At the DFT-r2SCAN level, Ru<sub>4</sub>Ir<sub>2</sub>MoW in Amm2 shows a lowest optical phonon at the zone centre (negative if imaginary) of 106.0 cm⁻¹. At the PET-OMat-S (machine-learned potential) level, Co<sub>5</sub>V<sub>4</sub>P<sub>5</sub> in I-4 shows a lowest optical phonon at the zone centre (negative if imaginary) of 154.2 cm⁻¹. According to DFT-PBEsol, Sc4As3S in Cmmm has a lowest optical phonon at the zone centre (negative if imaginary) of 112.9 cm⁻¹. At the PET-MAD-S 1.6+D3(BJ) (machine-learned potential) level, C<sub>4</sub>H<sub>4</sub>AlI<sub>3</sub>N<sub>2</sub> in P-1 shows a lowest optical phonon at the zone centre (negative if imaginary) of 15.23 cm⁻¹. According to PET-OMat-S (machine-learned potential), PbSn<sub>3</sub>Co<sub>2</sub> in Fmm2 has a lowest optical phonon at the zone centre (negative if imaginary) of 86.38 cm⁻¹. According to EAM (force field), Cu<sub>3</sub>Pt<sub>2</sub>Co<sub>2</sub> in I4mm has a lowest optical phonon at the zone centre (negative if imaginary) of 61.00 cm⁻¹. At the rev-vdW-DF2 level, HfH<sub>2</sub>Te<sub>2</sub> in C2/m shows a lowest optical phonon at the zone centre (negative if imaginary) of -134.2 cm⁻¹. At the DFT-PBEsol level, Zn<sub>3</sub>CdCsAs<sub>3</sub> in Pmm2 shows a lowest optical phonon at the zone centre (negative if imaginary) of -48.69 cm⁻¹, a reflectance at 589 nm of 44.85 %, a refractive index at 589 nm of 4.646, an extinction coefficient at 589 nm of 1.349, a refractive index at 193 nm of 0.855 and an extinction coefficient at 193 nm of 1.986. At the PET-OMAD-S (machine-learned potential) level, Au2In2Te3S in C2 shows a lowest optical phonon at the zone centre (negative if imaginary) of 20.61 cm⁻¹. According to GFN1-xTB (tight binding), TiWS<sub>4</sub> in P-6m2 (remark: doubtful: it relaxed to a cell whose proportions differ from the given one's by over 8%) has a lowest optical phonon at the zone centre (negative if imaginary) of 18.91 cm⁻¹. At the MACE-MPA-0 (machine-learned potential) level, MnPd2PtNi4 in P4/mmm shows a lowest optical phonon at the zone centre (negative if imaginary) of 105.0 cm⁻¹. At the DFT-PBEsol level, GaPd<sub>6</sub> in R-3 shows a lowest optical phonon at the zone centre (negative if imaginary) of 12.66 cm⁻¹. According to DFT-PBEsol, AlB<sub>4</sub>N<sub>5</sub> in Imm2 has a lowest optical phonon at the zone centre (negative if imaginary) of 292.5 cm⁻¹, an onset of strong absorption (10 per μm) of 6.789 eV, a reflectance at 589 nm of 14.41 %, a refractive index at 589 nm of 2.224, an extinction coefficient at 589 nm of 0.000 and a refractive index at 193 nm of 2.690. According to rev-vdW-DF2, KH<sub>2</sub>I in P2<sub>1</sub>/m has a lowest optical phonon at the zone centre (negative if imaginary) of -78.93 cm⁻¹. At the DFT-PBEsol level, Ga<sub>3</sub>Mg in Pm-3m shows a lowest optical phonon at the zone centre (negative if imaginary) of 94.53 cm⁻¹. According to DFT-PBEsol, Fe<sub>2</sub>USi<sub>2</sub> in I4/mmm (+2.25% biaxial strain in the (001) plane, other dimensions held) has a lowest optical phonon at the zone centre (negative if imaginary) of 90.86 cm⁻¹. At the rVV10 level, WTiS<sub>2</sub>Se<sub>2</sub> in P-3m1 shows a lowest optical phonon at the zone centre (negative if imaginary) of 34.48 cm⁻¹. According to r2SCAN+D3(BJ), C6H2B2Cl2O4 in P-1 (at 6 GPa) has a lowest optical phonon at the zone centre (negative if imaginary) of 109.6 cm⁻¹. At the DFT (LDA) level, AuCuCs<sub>2</sub>C<sub>4</sub> in P4/mmm shows a lowest optical phonon at the zone centre (negative if imaginary) of 12.11 cm⁻¹. At the DFT-PBEsol level, Nb<sub>4</sub>Hf in C2/m shows a lowest optical phonon at the zone centre (negative if imaginary) of 60.79 cm⁻¹. According to PET-OMAD-S (machine-learned potential), Pt<sub>4</sub>Hf<sub>3</sub> in I4/mmm has a lowest optical phonon at the zone centre (negative if imaginary) of 56.06 cm⁻¹. According to rev-vdW-DF2, GaAuSSe in P3m1 has a lowest optical phonon at the zone centre (negative if imaginary) of 36.78 cm⁻¹. According to DFT-PBEsol, Zn<sub>2</sub>SrBa in R3m has a lowest optical phonon at the zone centre (negative if imaginary) of 60.99 cm⁻¹. At the DFT-PBEsol level, AgY in Cmcm shows a lowest optical phonon at the zone centre (negative if imaginary) of 90.14 cm⁻¹.